Calculated properties

formula  symmetry  case  method  remark  result
monoclinic ZrO₂  -  Cl-for-O substitution neighboring a Sr-for-Zr substitution (Cl_O–Sr_Zr), charge -1, on the O site with 3 Zr at 2.05 to 2.16 Å, atom: Zr with 6 O at 2.04 to 2.22 Å and 1 Cl at 2.48 Å, 2.5 Å from the defect  HSE06 ΔSCF on r2SCAN geometries  such values missed their lab check, which had only other elements  core-level Zr 3d binding-energy shift (relative to the perfect crystal) -0.24 eV
gaseous ReCl  -  name: rhenium monochloride  binary-encounter-Bethe (BEB) theory on G0W0 levels//ωB97X-D3(BJ)  not checked against measurements; a ground state's spin is unsure  total electron-impact ionization cross section at 8 eV 0.154 Å²; total electron-impact ionization cross section at 10 eV 0.659 Å²; total electron-impact ionization cross section at 12 eV 1.61 Å²; total electron-impact ionization cross section at 15 eV 3.40 Å²; total electron-impact ionization cross section at 20 eV 5.91 Å²; total electron-impact ionization cross section at 30 eV 8.69 Å²
gaseous TeMe(NiPr2)  -  name: (diisopropylamido)(methyl)tellurium  ωB97M-V//ωB97X-D3(BJ)  not checked against measurements  vertical ionization energy 7.57 eV; adiabatic electron affinity (the anion is in loosely held pieces) 0.39 eV; anion vertical detachment energy (the anion is in loosely held pieces) 1.97 eV
an O vacancy near the interface of SiO2 on the polar faces of 4H-SiC (model 3)  -  0.6 Å into the amorphous SiO2 from interface 1, the Si face, (0001), of 4H-SiC against SiO2, total charge 0, reaction: Si-Si + H2 → Si-H + H-Si  HISS + transition-state theory with a kT/h prefactor  one path at one site in one model; not checked against measurements  log10 of the zero-point-corrected forward rate per second (at 125 °C) -23.1; log10 of the zero-point-corrected forward rate per second (at 400 °C) -8.2; log10 of the zero-point-corrected reverse rate per second (at 125 °C) -5.0; log10 of the zero-point-corrected reverse rate per second (at 400 °C) 2.5
bare, unpassivated NiSi(010) (space group No. 62, Pnma setting, b shortest)  -  Cl atom (bonded to Al, and to Si of the surface) of intact adsorbed AlMeCl2, coverage 0.89 × 10¹⁴ cm⁻²  RPBE ΔSCF on r2SCAN+rVV10 geometries  its lab check passed, but had no case like this; the thin slab distorts; the surface is metastable, as it has a lower form; at best metastable, as a reacted form is lower  core-level Cl 2p3/2 binding energy (from the Fermi level, calibrated to one measured line) 199.47 eV
gas-phase reaction Nb(CH₃O)F₄ + CH₃OH → Nb(CH₃O)₂F₃ + HF  -  -  ωB97M-V//ωB97X-D3(BJ)  this method missed its lab check on activation energies; the saddle lies below the separated products  activation enthalpy at 298 K (from separated reactants, singlet path) -4.9 kJ/mol
bare (100) surface of TiN  -  ordered monolayer of the phosphonic acid C7H9O3P (R-PO(OH)2 → RPO3H* + ½ H2, R = benzyl), 1-molecule cell, 3.74 molecules/nm²  optB88-vdW on rev-vdW-DF2 geometries  not checked against measurements; noisy by about 0.05 eV  work function of the uncoated surface 3.20 eV
wurtzite BeO  -  interstitial Br diffusion, path: the lowest for long-range travel within one plane, charge +1  DFT-PBEsol  a rival form or path lies close; not checked against measurements  migration volume (positive if pressure raises the barrier) -0.9 Å³; slope of the migration barrier with tensile biaxial strain in the (001) plane -13 meV/%; slope of the migration barrier with tensile strain under uniaxial stress along [100] (minimum over orientations) -59 meV/%; slope of the migration barrier with tensile strain under uniaxial stress along [100] (maximum over orientations) 25 meV/%
amorphous In-Ga-O with In:Ga = 1:1  -  In atom (neighbours O at 2.07, 2.07, 2.13, 2.17 and 2.18 Å; nearest metal Ga at 3.14 Å; 2.66 Å from the defect) at interstitial H (charge +1; as a hydroxyl; nearest metals In at 2.7 Å, In at 2.7 Å, In at 2.8 Å, Ga at 3.0 Å and Ga at 3.4 Å)  HSE06 ΔSCF on r2SCAN geometries  not checked against measurements; a learned potential made the glass; without the cell's charged background, about 0.2 eV higher per unit of positive charge  core-level In 3d binding-energy shift (relative to its element's mean in the defect-free film) 0.35 eV
NiAl  Pm-3m  I in an interstitial position (Iᵢ), I kicks out one Al and occupies its site, I2 partial pressure of 1 bar, neglecting compound formation  DFT (r2SCAN)  not checked against measurements; the lowest interstitial has a host atom off its site, which may take a high barrier to reach; the small cell strains the interstitial, raising its energy  log10 of the solubility in I atoms per host atom (100 °C) -138.8; log10 of the solubility in I atoms per host atom (400 °C) -78.4; log10 of the solubility in I atoms per host atom (800 °C) -50.2
gas-phase protolysis Ru(MeCp)2 + HCl → Ru(MeCp)Cl + MeCpH  -  MeCpH: 1-methylcyclopentadiene  ωB97M-V//ωB97X-D3(BJ)  this method missed its lab check on transition metals' reaction enthalpies  reaction enthalpy at 298 K 193.5 kJ/mol; Gibbs energy of reaction at 100 °C and 1 bar 165.9 kJ/mol; Gibbs energy of reaction at 200 °C and 1 bar 159.1 kJ/mol; Gibbs energy of reaction at 300 °C and 1 bar 152.5 kJ/mol; Gibbs energy of reaction at 400 °C and 1 bar 146.1 kJ/mol
corundum (Al₂O₃)  -  Pt-for-Al substitution (Pt_Al), charge -2, spin 1/2, about C1 symmetry, nucleus: Al with 6 O at 1.86 to 1.97 Å, 4.59 Å from the atom with the most spin  DD-PBE0 on HSE06 geometries  this charge is never the stable one; the isotropic part lacks core polarization  isotropic ²⁷Al hyperfine coupling a 5.84 MHz; axial ²⁷Al hyperfine coupling b (A∥ = a + 2b) 0.54 MHz
a-Y₂O₃  -  reaction Y-O + HCl → Y-Cl + H-O of one molecule with one Y-O bond, attack at the Y of one YO6 unit, on a typical 2.23 Å bond whose leaving O is shared by 4 Y at 104°, 110° and 115° to it  rev-vdW-DF2 on r2SCAN+rVV10 geometries  the same calculation in r2SCAN+rVV10 missed its lab check on reaction energies; a learned potential made the glass; other bonds change too; the search is unsure in glasses with a metal; the molecule falls apart with no barrier; the attacked bond doesn't fully break; counted from a lower form of the glass  reaction energy (from the free gas and the empty glass, negative if favourable) -0.38 eV
antimonselite (Sb₂Se₃)  -  Si in an interstitial position (Siᵢ)  r2SCAN+rVV10  -  Bader charge of the Si atom (defect charge +4) 2.22 e; Bader charge of the Si atom (defect charge +2) 1.64 e; Bader charge of the Si atom (defect charge 0) 0.99 e
a-MgSiO₃  -  reaction Mg-O + H2 → Mg-H + H-O of one molecule with one Mg-O bond, attack at the Mg of one MgO5 unit, on a typical 1.99 Å bond whose leaving O is linked to 1 Si and 2 Mg at 121° and 145° to it  PBE0-D3(BJ) on r2SCAN+rVV10 geometries  a learned potential made the glass; the attacked bond doesn't fully break; a higher saddle may lie on the way  calculated gap of the cell at Γ (at the transition state) 5.28 eV
dissociation of adsorbed Ta(CH₃)₃Cl₂ into Ta(CH₂)(CH₃)₂Cl₂* and H* on Al-terminated Al₃Ta(110) bearing 3.6 CH₃CH(CH₂)CH₃ per nm²  -  supercell area of 1.4 nm²  RPBE//rev-vdW-DF2  the layer rearranges into a higher form than its reference, and a lower one may exist; it binds differently on the clean surface  energy of the transition state less that on the clean surface, both relative to the gas 2.30 eV
the reaction (CH3)2NNH2* → CH3N(CH2)NH2* + H* on Mo(110) precovered with 2.7 CH2CHCH2 per nm²  -  1.12 nm² cell  harmonic transition-state theory on RPBE//rev-vdW-DF2  may be too fast, as any rise to the separated fragments isn't counted  log10 of the forward rate constant in s⁻¹ (200 °C) 3.6; log10 of the forward rate constant in s⁻¹ (300 °C) 5.0; log10 of the forward rate constant in s⁻¹ (400 °C) 6.0
NO on the (111) face of rhodium precovered by N,N′-dimethylacetamidinate at 2.5 per nm²  -  1.57 nm² cell, Me-amd: N,N'-dimethylacetamidinate  rev-vdW-DF2  -  net Bader charge on the adsorbate -0.61 e; work function change on adsorption 0.14 eV; highest harmonic wavenumber of the adsorbate 1382 cm-1
a-Hf₂Si₂O₅N₂  -  reaction Si-O + HCl → Si-Cl + H-O of one molecule with one Si-O bond, product, one typical site with d(Si–O) = 1.67 Å and ∠Si–O–Si = 129° before reaction, attacked Si bound to 2 O + 2 N, leaving O to 2 Si  r2SCAN+rVV10  a learned potential made the glass; other bonds change too  distance from the attacked Si to the leaving O 3.17 Å; distance from the attacked Si to the molecule's Cl 2.11 Å; distance from the molecule's Cl to the transferred H 2.07 Å; distance from the leaving O to the transferred H 0.98 Å
the aqueous cleavage of the Si-Si bond of Si(OH)3-Si(GeH3)3 (a cluster model of SiGe) by HF  -  3 further explicit waters, etchant at 1 mol/L, an alternative to the lowest path found, associative path  r2SCAN-D4/SMD//B3LYP-D4  this method missed its lab check  Gibbs energy barrier at 25 °C (largest rise from the reactants or any minimum reached first) 56.0 kJ/mol
tetragonal SrTiO₃  I4/mcm  Ti monovacancy (V_Ti), M_tot = 0 μ_B at q = 0, M_tot = 1 μ_B at q = -1, metastable state at q = 0  DFT (r2SCAN)  a lower electronic state was found; one charge is never the lowest (negative U); one charge would lose its carrier to a band; depends on the cell's size; may include a distortion of the host itself; such energies were too low in their lab check  vertical emission energy if radiative (electron capture at charge 0) 2.12 eV; vertical photoionization energy (hole release from charge 0) 0.18 eV
LiF(100) surface  -  ligand transfer F* + TaCl5 → Cl* + TaFCl4, which hands Cl to a top Li atom (originally bonded to 5 F), 1.18 nm² supercell  r2SCAN+rVV10  this method missed its lab check on barriers; a higher saddle may lie on the way; a lower path may exist; the saddle may be that of another motion  activation barrier (from the adsorbed state) 0.86 eV; transition-state energy (relative to the separated reactants) -0.54 eV; reverse barrier (from the adsorbed products) 0.66 eV; overall barrier (largest rise from any state to a later one, desorption included) 1.38 eV
amorphous Zr2Al2O7  -  reaction Zr-O + H2 → Zr-H + H-O of one molecule with one Zr-O bond, at one 2 Å bond picked for a low product, with the attacked Zr bonded to 6 O, and the leaving O to 3 Zr at angles of 103° and 126° to the bond, with the molecule beside it, before it reacts  r2SCAN+rVV10  a learned potential made the glass; other bonds change too  Bader charge of the attacked Zr 2.61 e; Bader charge of the leaving O -1.30 e; Bader charge of the molecule's attacking H -0.02 e; Bader charge of the transferred H 0.00 e
Pt₂Si  I4/mmm  unsupported (112) film with a thickness of 0.61 nm, made, conduction along [1-10] at 300 K, 3 atomic planes thick  PBEsol on rescaled r2SCAN geometries  not checked against measurements  ballistic conductance per width 2.31 G₀/nm; ballistic conductance per cross-sectional area 0.294 ×10¹⁵ S/m²; ratio to the bulk's ballistic conductance per area 0.543; ratio to the bulk's conductivity (at the same constant relaxation time) 0.295
monoclinic Ga₂O₃  -  Hf-for-Ga substitution neighboring a Li-for-Ga substitution (Hf_Ga–Li_Ga), charge +1, spin 1, on the Ga site with 4 O at a mean 1.84 Å and the Ga site with 6 O at a mean 2.00 Å, about C1 symmetry, nucleus: Hf with 6 O at 2.02 to 2.15 Å, part of the defect, 4.85 Å from the atom with the most spin  PBEsol on HSE06 geometries  the isotropic part lacks core polarization  isotropic ¹⁷⁷Hf hyperfine coupling a -0.22 MHz; axial ¹⁷⁷Hf hyperfine coupling b (A∥ = a + 2b) 0.04 MHz
aqueous cleavage of the Si-Sb bond of SiF3-SbH2 (a cluster model of antimony-doped silicon) by water  -  3 additional explicit water molecules, pure water, associative mechanism  ωB97M-V/C-PCM//B3LYP-D4  this method missed its lab check; the change with temperature is unreliable  log10 of the Eyring rate per bond in s⁻¹ (80 °C, in pure water) 3.3; log10 of the Eyring rate per bond in s⁻¹ (160 °C, in pure water) 3.6
WC  P-6m2  La migration by the vacancy mechanism, on W's site, paired with a vacancy of W  DFT (r2SCAN)  not checked against measurements; activation energies built on it missed their lab check  migration barrier (within the (001) plane) 5.21 eV; upper bound on the migration barrier (in all three dimensions) 5.24 eV; top of the highest hop in which the guest moves (above the lowest guest-vacancy pair) 1.28 eV
crystalline InGaZnO₄ (R3m) at a substitutional Y doping level of 1.4×10²¹/cm³ (Zn-site fraction 11.1%)  -  Ga and Zn ordered into separate layers, periodic impurities in the neutral charge state, lattice vectors from r2SCAN before doping, SOC off  HSE06 on r2SCAN geometries  not checked against measurements  Fermi level above the conduction band edge (undoped host with as many electrons in jellium) 1.374 eV
GaN  -  Al-for-Ga substitution neighboring a Zn-for-Ga substitution (Al_Ga–Zn_Ga), charge 0, spin 1/2, about C1 symmetry, nucleus: Ga with 4 N at 1.93 to 1.96 Å, 1.95 Å from the atom with the most spin, the 3rd highest in isotropic coupling's size of 3 such  DD-PBE0 on HSE06 geometries  -  quadrupole coupling eQVzz/h of ⁶⁹Ga 12.7 MHz; net spin on the atom (in its Voronoi cell) -0.004 electrons
HfN  Fm-3m  Cl in an interstitial position (Clᵢ), Cl kicks out one N and occupies its site, Cl₂ partial pressure of 1 bar, neglecting compound formation  PBEsol on rescaled r2SCAN geometries  not checked against measurements; the small cell strains the interstitial, raising its energy  log10 of the solubility in Cl atoms per host atom (100 °C) -106.0; log10 of the solubility in Cl atoms per host atom (400 °C) -60.7; log10 of the solubility in Cl atoms per host atom (800 °C) -39.6
the reaction AlH(CH3)2* → Al(CH3)2* + H* on Al-terminated γ-TiAl(110) precovered with 17.5 F per nm²  -  1.37 nm² cell  rev-vdW-DF2  this method missed its lab check on clean surfaces' barriers; the layer has a lower arrangement that the search missed; the barrier may be too high, as the path starts above the reactants' lowest state; the surface itself rearranges; the layer rearranges into a higher form than its reference, and a lower one may exist; the search may have missed a lower arrangement of the layer; may include a further rebuilding of the surface; it binds differently on the clean surface  energy of the transition state less that on the clean surface, both relative to the gas 1.43 eV
amorphous In-Ga oxide (In:Ga = 1:5)  -  O atom (bonded to 2 In and 2 Ga; 3.27 Å from the defect) at an O vacancy holding one H (charge -1; as H on metal; the missing O was bonded to 3 Ga; nearest metals Ga at 1.7 Å, Ga at 1.8 Å, Ga at 2.2 Å, In at 3.2 Å and Ga at 3.4 Å)  HSE06 on r2SCAN geometries  such values missed their lab check; a learned potential made the glass; metals trap two of the electrons, and in HSE06 such forms are almost never as stable as charge +1  quadrupole coupling C_Q of ¹⁷O 1.05 MHz